DFT results

compound & space group & system & functional & remark & result \\
\hline
Mg$_2$CdHg$_3$O$_6$ & No. 146 & (0001) in-plane biaxial strain of +2% & r²SCAN+rVV10 & - & volume per atom 15.3 Å^3/atom \\
CdPbSi$_2$O$_7$ & No. 5 & - & revPBE & - & theoretical E$_{gap}$ 0.76 eV \\
Ba$_2$SnSi$_2$O$_8$ & No. 100 & - & LDA & doubtful & directional harmonic mean hole mass ⟨1/m$_h$*⟩⁻¹ 5.186 mₑ \\
Hf$_2$Al$_3$C$_4$ & No. 194 & - & LAK & doubtful: it includes the strain energy of another functional's geometry & formation enthalpy -0.61 eV per atom \\
Sb$_2$S$_3$ & - & nanosheet, uniaxial strain of +2% in the sheet plane, transverse to the shortest primitive vector, no Poisson relaxation & HSE06 & - & valence band maximum below the vacuum level 5.76 eV \\
LaYAl$_2$O$_6$ & No. 155 & (0001) in-plane biaxial strain of -2.4% & HSE06@PBE & - & theoretical E$_{gap}$ 6.44 eV \\
Al2AsSb & F-43m & - & LDA & - & CBM effective mass 0.08 mₑ \\
B2 MnPd & No. 221 & - & r2SCAN & not the ground state & magnetic moment 2.28 μB/atom \\
Ge$_4$Si & No. 166 & - & GFN1-xTB (tight binding) & - & elastic stiffness constant C$_{44}$ 32.84 GPa; isotropic Poisson ratio (VRH) 0.284; H$_V$ (empirical estimate) 5.476 GPa; longitudinal wave speed c$_L$ in a polycrystal 5.204 km s⁻¹; aggregate shear-wave velocity V$_S$ 2.860 km s⁻¹; Debye temperature derived from elastic moduli 329.7 K \\
In4Ga2As3Sb3 & C2 & - & r2SCAN & - & volume per atom 29.5 Å^3/atom \\
Mg$_4$ZrGeO$_8$ & No. 12 & - & SevenNet-l3i5 (machine-learned potential) & - & formation enthalpy -2.58 eV per atom \\
Ag$_2$AuSn & No. 25 & in the Ag$_2$CuSn lattice & RPBE & - & DOS within ~0.2 eV of E$_F$ 0.259 states/eV per atom \\
Zr$_4$Al$_3$ & No. 191 & (0001) in-plane biaxial strain of -1.2% & PBEsol & - & volume per atom 19.0 Å^3/atom \\
Pb$_2$ZrHfO$_6$ & No. 160 & - & MACE-MPA-0 (machine-learned potential) & - & softest optical mode frequency at q = 0 (negative if unstable) -57.46 1/cm \\
GeBi$_2$Te$_4$ & - & nanosheet, uniaxial ε = +2% along the shortest lattice translation & HSE06 & - & theoretical direct band gap 1.396 eV \\
HfZr$_3$O$_8$ & No. 6 & - & MACE-MPA-0+D3(BJ) (machine-learned potential) & - & bulk modulus B 162 GPa \\